Simulation summary

PBE gives the (10-10) surface of HfRhGa in P-62m (12.5 Å film) a work function of 4.19 eV.